[r2SCANh] ThSr₂₃PoTe₇O₄₈ in P-1, no. 2: computed bandgap = 2.86 eV
[r²SCAN] ZnTa₄(001) slab in P2₁/m, no. 11 (remark: on (001), next to Zn): r2SCAN final-state (FS) energy of H₂O split into neighbouring adsorbates = -0.74 eV
[r2SCAN+rVV10] vanadium pentoxide (V₂O₅) in C2, no. 5: magnetization M = 0.00 μB per atom
[r²SCAN] PbPd₂Rh₂Mg₃(110) slab in P4/mmm, no. 123: γ_surf = 0.99 J/m2